First-principles data

Q: What does VASP (LDA) give for knock-on displacement of Sn in GaSb at a strain of −1%?
A: The displacement threshold is 8.95 eV, the barrier against return is 0.736 eV and the pair's relaxation volume is -13.7 Å³.

Q: What does VASP (LDA) give for Cd knocked out of GaP?
A: The displacement threshold is 9.45 eV, the barrier against return is 0.339 eV and the pair's relaxation volume is -5.66 Å³.

Q: What does VASP (LDA) give for knock-on displacement of Sn in GaAs at a strain of +1.4%?
A: The displacement threshold is 11.4 eV, the energy of the Frenkel pair is 5.34 eV, the barrier against return is 0.466 eV and the pair's relaxation volume is 1.60 Å³.

Task: estimate the PBEsol Born-Oppenheimer dynamics result for knock-on displacement of In in AlAs at a strain of +2.4%.
Answer: displacement threshold 7.73 eV

Q: What does PBEsol Born-Oppenheimer dynamics give for Cd knocked out of AlAs at −1% strain?
A: The displacement threshold is 6.43 eV.

Q: What does VASP (LDA) give for Tl knocked out of GaP at −1.72% strain?
A: The displacement threshold is 15.3 eV, the least electron energy that displaces is 801 keV, the energy of the Frenkel pair is 6.44 eV and the pair's relaxation volume is -5.31 Å³.

Q: What does VASP (LDA) give for knock-on displacement of Hg in GaSb at a strain of −1%?
A: The displacement threshold is 6.71 eV, the least electron energy that displaces is 431 keV, the barrier against return is 0.169 eV and the pair's relaxation volume is -13.8 Å³.

Task: estimate the DFT code (PBE, frozen lattice) result for knock-on displacement of Ge in GaP at a strain of +2%.
Answer: displacement threshold 9.30 eV and barrier against return 1.77 eV

Q: What does VASP (LDA) give for Cd knocked out of GaSb at −1.5% strain?
A: The displacement threshold is 6.54 eV, the least electron energy that displaces is 266 keV, the energy of the Frenkel pair is 2.59 eV and the barrier against return is 0.275 eV.

Q: What does our DFT code (PBE, frozen lattice) give for knock-on displacement of thallium in GaSb?
A: The displacement threshold is 7.15 eV, the least electron energy that displaces is 459 keV, the energy of the Frenkel pair is 5.14 eV and the barrier against return is 2.01 eV.

Task: estimate the VASP (LDA) result for knock-on displacement of Tl in InP at a strain of +2%.
Answer: displacement threshold 9.22 eV, least electron energy that displaces 556 keV, energy of the Frenkel pair 4.75 eV and pair's relaxation volume -3.76 Å³

Q: What does VASP (LDA) give for knock-on displacement of Ge in GaAs at a strain of −1%?
A: The displacement threshold is 9.02 eV, the energy of the Frenkel pair is 4.39 eV, the barrier against return is 0.826 eV and the pair's relaxation volume is -3.67 Å³.

Q: What does VASP (LDA) give for Ga knocked out of Si at +1.5% strain?
A: The displacement threshold is 7.92 eV, the energy of the Frenkel pair is 5.25 eV, the barrier against return is 0.662 eV and the pair's relaxation volume is -10.0 Å³.

Q: What does VASP (LDA) give for knock-on displacement of In in GaP at a strain of +1.5%?
A: The displacement threshold is 11.9 eV, the least electron energy that displaces is 438 keV, the energy of the Frenkel pair is 5.81 eV and the pair's relaxation volume is -0.718 Å³.

Q: What does our DFT code (PBE, frozen lattice) give for Tl knocked out of InAs at −2.5% strain?
A: The displacement threshold is 9.73 eV, the least electron energy that displaces is 579 keV, the energy of the Frenkel pair is 6.27 eV and the barrier against return is 3.46 eV.

Task: estimate the VASP (LDA) result for knock-on displacement of Sn in InSb at a strain of −1.1%.
Answer: displacement threshold 7.25 eV, least electron energy that displaces 302 keV, barrier against return 0.826 eV and pair's relaxation volume -25.9 Å³